Relaxed structures from a DFT study of these cases:
- O on N's site with added H near the interface of Si3N4 on the polar faces of GaN
- O on N's site near the interface of Si3N4 on the polar faces of GaN

They can include metastable forms and reference structures, such as a clean host or a free molecule. Learned potentials proposed many of the starting structures, and made any amorphous part.

A periodic cell (Ga75H21N145OSi50, charge -1), relaxed in r2SCAN:
292
Lattice="11.4786 0 0 -0.4415 11.4701 0 -0.2932 -0.2245 23.9293" pbc="T T T"
H 7.231 10.287 0.011
N 10.154 1.219 0.423
N 0.026 6.622 0.526
N 9.172 4.396 0.671
N 1.678 0.422 0.819
N 6.981 1.955 0.774
N 3.827 2.705 0.828
N 0.752 3.557 0.825
N 6.124 4.969 0.754
N 3.05 5.767 0.843
N 2.159 8.848 0.816
N 10.53 9.625 0.767
N 4.292 11.081 0.771
N 8.294 7.347 0.914
N 5.255 8.068 0.88
N 7.407 10.394 0.999
Ga 8.726 2.487 1.244
Ga 0.393 1.666 1.349
Ga 10.127 7.83 1.34
Ga 9.225 10.963 1.307
Ga 6.521 0.266 1.441
Ga 3.36 0.892 1.448
Ga 5.683 3.159 1.402
Ga 10.939 4.867 1.412
Ga 4.742 6.252 1.408
Ga 1.777 7.02 1.354
Ga 0.832 10.174 1.375
Ga 2.573 4.08 1.456
Ga 7.838 5.552 1.454
Ga 3.907 9.328 1.483
Ga 6.988 8.605 1.553
N 0.347 1.732 3.322
N 8.784 2.498 3.255
N 10.957 4.823 3.329
N 1.685 7.081 3.337
N 10.097 7.838 3.301
N 0.806 10.115 3.347
N 9.211 10.93 3.283
N 6.523 0.19 3.39
N 3.464 0.94 3.394
N 5.644 3.252 3.359
N 2.561 3.995 3.396
N 7.865 5.543 3.372
N 4.805 6.308 3.375
N 3.901 9.356 3.4
N 6.992 8.605 3.455
Ga 1.671 0.442 3.981
Ga 10.081 1.231 3.979
Ga 7.005 1.989 3.956
Ga 3.891 2.726 4.021
Ga 0.792 3.5 3.99
Ga 9.202 4.258 3.976
Ga 6.093 5.021 4.014
Ga 3.013 5.799 3.978
Ga -0.06 6.593 4.005
Ga 8.343 7.328 4.011
Ga 2.112 8.853 4.011
Ga 10.521 9.639 3.967
Ga 7.449 10.421 3.999
Ga 4.334 11.15 4.048
Ga 5.218 8.075 4.051
N 10.085 1.218 5.944
N 6.999 1.981 5.926
N 0.802 3.503 5.947
N 9.207 4.267 5.931
N 3.013 5.797 5.943
N 10.522 9.639 5.931
N 1.68 0.451 5.952
N 3.894 2.736 5.972
N 6.106 5.026 5.96
N -0.072 6.574 5.955
N 8.333 7.336 5.959
N 5.218 8.09 5.988
N 2.123 8.867 5.961
N 7.445 10.407 5.954
N 4.334 11.153 5.992
Ga 6.551 0.204 6.593
Ga 3.436 0.959 6.616
Ga 0.37 1.724 6.616
Ga 8.755 2.483 6.58
Ga 5.664 3.235 6.587
Ga 2.567 4.015 6.595
Ga 10.973 4.78 6.584
Ga 7.876 5.541 6.556
Ga 4.773 6.294 6.592
Ga 1.704 7.08 6.586
Ga 10.099 7.869 6.588
Ga 6.993 8.621 6.567
Ga 3.884 9.367 6.606
Ga 0.803 10.146 6.614
Ga 9.209 10.908 6.599
N 8.75 2.493 8.539
N 5.657 3.233 8.545
N 10.985 4.785 8.544
N 7.87 5.561 8.516
N 4.776 6.287 8.545
N 1.708 7.085 8.535
N 6.989 8.62 8.535
N 6.54 0.19 8.56
N 3.438 0.964 8.579
N 0.381 1.723 8.595
N 2.569 4.013 8.56
N 10.095 7.894 8.562
N 3.883 9.354 8.552
N 0.812 10.147 8.591
N 9.208 10.908 8.564
Ga 9.203 4.289 9.121
Ga 6.11 5.013 9.146
Ga -0.059 6.591 9.13
Ga 8.326 7.348 9.051
Ga 5.218 8.078 9.134
Ga 10.082 1.223 9.193
Ga 6.985 1.974 9.186
Ga 3.889 2.746 9.214
Ga 0.826 3.505 9.239
Ga 3.001 5.794 9.193
Ga 2.123 8.857 9.221
Ga 7.443 10.401 9.178
Ga 4.312 11.139 9.17
Ga 1.698 0.443 9.285
Ga 10.541 9.682 9.276
O 8.329 7.365 11.042
N 10.059 1.239 11.139
N 9.19 4.348 11.055
N 6.129 4.991 11.103
N 2.995 5.793 11.145
N -0.072 6.627 11.058
N 5.247 8.038 11.078
N 4.275 11.09 11.118
N 6.99 1.957 11.162
N 3.895 2.757 11.183
N 0.821 3.522 11.244
N 2.142 8.826 11.186
N 7.441 10.382 11.154
N 1.725 0.437 11.295
N 10.555 9.748 11.317
Ga 6.479 0.149 11.712
Ga 8.771 2.553 11.699
Ga 10.96 4.858 11.653
Ga 7.839 5.551 11.737
Ga 4.779 6.246 11.705
Ga 10.167 7.928 11.749
Ga 6.946 8.634 11.726
Ga 3.504 0.968 11.847
Ga 5.666 3.215 11.785
Ga 1.676 7.046 11.816
Ga 3.921 9.281 11.754
Ga 0.342 1.71 11.863
Ga 2.591 4.045 11.926
Ga 9.135 10.999 11.892
Ga 0.938 10.113 12.025
H 0.174 1.553 13.403
N 6.092 -0.07 13.537
H 3.964 1.189 13.508
N 8.934 2.945 13.555
N 10.792 5.189 13.591
N 8.088 5.77 13.622
N 5 6.088 13.601
N 9.99 7.801 13.623
N 6.979 8.245 13.579
N 1.395 7.118 13.744
N 5.571 3.149 13.85
N 2.938 4.258 13.803
N 4.056 8.661 13.754
N 8.997 0.001 13.969
H -0.016 4.523 14.007
N 1.582 9.801 13.982
H 6.539 3.371 14.104
Si 9.152 4.56 14.084
Si 8.398 7.409 14.149
H 4.265 9.6 14.129
Si 5.482 7.588 14.197
Si 4.549 4.628 14.348
Si -0.218 6.819 14.27
H 0.426 2.647 14.447
Si 5.475 1.279 14.499
Si 2.382 8.321 14.493
H 9.299 10.97 14.504
Si 6.929 11.185 14.634
Si 8.787 1.71 14.722
N 0.537 3.38 15.157
N 7.188 1.375 15.251
Si 2.163 3.881 15.268
Si 0.889 10.58 15.261
N 1.499 0.79 15.503
N 10.661 10.62 15.682
N 3.355 2.707 15.844
N 9.191 4.323 15.751
N 4.615 0.404 15.904
N 10.066 1.823 15.917
N 5.691 7.627 15.907
N 8.463 7.85 15.851
N 6.569 10.156 15.926
N -0.396 6.776 16.016
N 4.699 4.808 16.081
Si 10.597 3.441 16.175
N 2.797 8.016 16.18
Si -0.128 0.787 16.274
Si 3 1.147 16.284
H 9.043 5.113 16.364
N 1.943 5.232 16.398
Si 7.029 8.576 16.441
Si 9.798 7.574 16.899
Si 4.371 7.902 16.906
N 1.285 10.017 16.908
Si 5.248 10.84 16.915
H 6.386 2.01 17.026
Si 4.528 3.313 16.97
Si 3.442 5.368 17.199
Si 0.492 5.732 17.154
Si -0.369 10.185 17.305
N 4.244 9.545 17.542
N 11.06 4.194 17.612
Si 2.505 9.145 17.607
N 5.681 2.324 17.702
H 6.804 6.028 17.83
N 2.571 1.332 17.928
N 10.297 8.9 17.941
N -0.16 0.303 18
N 9.387 6.421 18.084
N 4.062 6.669 18.1
N 6.846 0.097 18.165
N 3.49 3.976 18.19
N 7.083 8.746 18.151
H 2.025 0.594 18.345
H 8.732 2.122 18.64
N 0.597 6.729 18.585
Si 7.917 5.974 18.79
Si 2.659 2.712 18.931
Si 7.363 10.341 18.877
Si 5.907 1.253 19.139
N 9.628 2.188 19.116
Si 10.049 3.868 19.05
N 8.344 4.408 19.327
N 2.098 8.827 19.337
Si 10.351 0.669 19.417
Si 10.558 6.495 19.37
N 8.969 10.654 19.5
Si 10.1 9.28 19.646
Si 6.493 8.106 19.719
Si 4.27 6.254 19.823
N 4.965 -0.082 19.941
Si 1.597 7.247 19.941
N 1.282 3.01 19.953
N 3.796 2.284 20.119
N 10.916 4.96 20.07
N 5.419 4.881 20.156
N 7.489 6.841 20.243
N 2.558 5.838 20.265
N 9.889 7.753 20.314
N 4.886 7.903 20.27
N 6.628 9.736 20.311
N 6.388 2.455 20.353
Si 7.105 4.018 20.43
N 2.132 0.3 20.503
Si 1.113 4.633 20.608
N -0.038 9.872 20.596
Si 1.709 10.045 20.583
Si 4.885 3.348 20.748
Si 3.765 0.723 20.79
Si 4.77 9.722 20.799
Si 1.119 1.581 21.047
N 10.979 0.919 21.123
H -0.396 10.689 21.108
Si 8.685 7.354 21.469
H 0.159 8.215 21.514
N 0.697 7.349 21.551
N 3.129 9.861 21.67
Si 7.25 10.082 21.912
N 8.351 0.272 22.134
N 7.355 4.283 22.163
N 0.764 4.814 22.313
N 8.194 8.732 22.308
N 4.509 3.621 22.404
N 9.537 6.01 22.351
N 5.519 10.134 22.395
H 7.556 0.808 22.504
N 4.069 0.924 22.463
Si 9.796 1.242 22.497
N 1.666 2.288 22.525
N 10.112 3.02 22.504
H 5.489 6.1 22.549
Si -0.171 6.223 22.646
Si 8.96 4.38 22.83
Si 5.779 4.705 22.939
Si 3.418 2.391 23.04
Si 0.37 3.337 23.036
Si 4.041 10.814 22.957
H 1.925 8.622 23.723
H 10.169 9.386 23.675
H 7.943 7.275 23.834
H 5 7.897 23.79
